Simulation summary

BaCo3Pb2 intermetallic (space group P6/mmm) by OFR2 → electronic DOS in a window of about ±0.4 eV centered on the Fermi energy 1.281 states/eV per atom
Au8CuAgIn2 intermetallic (space group Pmmm), (1+1) SL by LDA → electronic DOS in a window of about ±0.4 eV centered on the Fermi energy 0.306 states/eV per atom
InSn intermetallic (space group P4/mmm), (3+3) SL by r2SCAN-L → electronic DOS in a window of about ±0.4 eV centered on the Fermi energy 0.499 states/eV per atom
YSiGe (space group P6/mmm), (4+4) SL by HSE12s → electronic DOS in a window of about ±0.4 eV centered on the Fermi energy 0.452 states/eV per atom
zinc-blende CoN by PBEsol → electronic DOS in a window of about ±0.4 eV centered on the Fermi energy 0.702 states/eV per atom
ordered IrSn0.5Ge0.5 (space group P-6m2), (1+1) SL by HSE06 → electronic DOS in a window of about ±0.4 eV centered on the Fermi energy 0.286 states/eV per atom
PdTeSe (space group P3m1), 3 + 3 superlattice by r2SCAN+D3(BJ) → electronic DOS in a window of about ±0.4 eV centered on the Fermi energy 0.455 states/eV per atom
CaIrPtSi2 (space group P4/nmm) by LDA → electronic DOS in a window of about ±0.4 eV centered on the Fermi energy 0.367 states/eV per atom
LaAg2AlPb intermetallic (space group I4mm), (3+3) SL by MS-PBEl → electronic DOS in a window of about ±0.4 eV centered on the Fermi energy 0.457 states/eV per atom
rock-salt CdTe by PBEsol → electronic DOS in a window of about ±0.4 eV centered on the Fermi energy 0.431 states/eV per atom
TiPd2 intermetallic (space group I4/mmm) by optPBE-vdW → electronic DOS in a window of about ±0.4 eV centered on the Fermi energy 0.666 states/eV per atom
HfVTe4 (space group P-3m1), 1 + 1 superlattice by SCAN+rVV10 → electronic DOS in a window of about ±0.4 eV centered on the Fermi energy 0.509 states/eV per atom, near-EF spin polarization 55.51 %, highest spin moment of any atom 1.822 Bohr magnetons
LaCd3 intermetallic (space group Fm-3m) by PBEsol → electronic DOS in a window of about ±0.4 eV centered on the Fermi energy 0.426 states/eV per atom
ordered HfNbCSe0.5S0.5 (space group P-6m2), (1+1) SL by r2SCAN → electronic DOS in a window of about ±0.4 eV centered on the Fermi energy 0.352 states/eV per atom
NbNiGe (niobium nickel germanide) (space group Pnma) by r2SCAN → electronic DOS in a window of about ±0.4 eV centered on the Fermi energy 0.587 states/eV per atom
6R-TaS2 (space group R3m) by r2SCAN+rVV10 → electronic DOS in a window of about ±0.4 eV centered on the Fermi energy 0.504 states/eV per atom
Sc4Ir2CoNi intermetallic (space group R-3m), (1+1) SL by LDA → electronic DOS in a window of about ±0.4 eV centered on the Fermi energy 0.516 states/eV per atom
Cu6SiGe (space group Pmm2), 1 + 1 superlattice by SG4 → electronic DOS in a window of about ±0.4 eV centered on the Fermi energy 0.269 states/eV per atom
ReMoS2SeTe (space group P3m1), 1 + 1 superlattice by r2SCAN+D3(BJ) → electronic DOS in a window of about ±0.4 eV centered on the Fermi energy 0.347 states/eV per atom
Y2AuZn (space group Pmma) by OFR2 → electronic DOS in a window of about ±0.4 eV centered on the Fermi energy 0.702 states/eV per atom
Zr8NiPtAlGa (space group P422), (1+1) SL by HSE06 → electronic DOS in a window of about ±0.4 eV centered on the Fermi energy 0.932 states/eV per atom
CaCoSn intermetallic (space group P4/nmm) by PBEsol+SOC → electronic DOS in a window of about ±0.4 eV centered on the Fermi energy 0.819 states/eV per atom, highest spin moment of any atom 0.579 Bohr magnetons, maximum absolute site-resolved orbital moment m_orb 0.039 Bohr magnetons
Nb2S3 (niobium sulfide) (space group P21/m) by HSEsol+SOC (remark: doubtful: the cell's symmetry or starting geometry may have kept it from a lower structure) → electronic DOS in a window of about ±0.4 eV centered on the Fermi energy 0.344 states/eV per atom
ordered Zr0.5Ti0.5Te2 (space group C2/m) by LDA → electronic DOS in a window of about ±0.4 eV centered on the Fermi energy 0.483 states/eV per atom